Simulation summary

According to SevenNet-0+D3(BJ) (machine-learned potential), Ga substituting for Zn (site 2 of 2) in HgCdZn2S4 in P3m1 (1 in 8) has an energy of substitution of 0.18 eV. At the SevenNet-l3i5 (machine-learned potential) level, Zn replacing Ag (Zn_{Ag}) (next to 4 Br and 2 Cl) in Ag4Br3Cl in Pm-3m (1/16 substitution) shows an energy of substitution of -0.65 eV.